Simulation summary

Q: What does HISS give for a silver interstitial defect in β-Si3N4 (net spin 1 μB at charge -2 and 0 μB at charge -3) (remark: one charge is never the lowest (negative U); such barriers missed their lab check, and real ones can be far lower)?
A: The classical activation energy for electron capture at charge -2, from the CC diagram is 0.00 eV and the Marcus barrier for electron capture in charge state -2 is 0.00 eV.